Simulation summary

Crystal & Space group & Case & Theory & Remark & Result \\
\hline
Cu2Ca2PAs & P-6m2 & uniaxial ε_[1-100] = +1.6%, ε_⊥ = 0 & DFT (PBEsol) & without LO-TO splitting & highest phonon wavenumber at q = 0 (without LO–TO splitting) 272 1/cm \\
AlMn4Nb & F-43m & - & DFT (r2SCAN) & without LO-TO splitting & highest phonon wavenumber at q = 0 (without LO–TO splitting) 414 1/cm \\
yttrium niobate (YNbO4) & F-43m & - & DFT (r2SCAN) & - & m_e* 0.94 m0 \\
strontium hexafluoroplumbate (SrPbF6) & Fm-3m & - & DFT (PBEsol) & - & ΔE_f -2.69 eV atom⁻¹ \\
Al2Si2O7 & C2/m & - & DFT (PBEsol) & - & polycrystalline transverse sound velocity 4.823 km s⁻¹; Debye temperature from elastic wave velocities 751.9 K \\
spinel Ti2MgO4 & - & +1% axial strain in the [001] direction & DFT (PBEsol) & - & electronic density of states near the Fermi level (within about 0.4 eV) 0.575 states/eV per atom; strain energy per atom 0.422 meV atom⁻¹; uniaxial stress σ (positive in tension) 1.275 GPa \\
Ta2Nb2GeSi & P4mm & on the lattice of Ta2Zr2GeSi & PET-OMat-S (machine-learned potential) & without LO-TO splitting & highest phonon wavenumber at q = 0 (without LO–TO splitting) 338 1/cm \\
ZnMg5O6 & P-6m2 & at a pressure of 2 GPa & DFT (PBEsol) & without LO-TO splitting & highest phonon wavenumber at q = 0 (without LO–TO splitting) 627 1/cm \\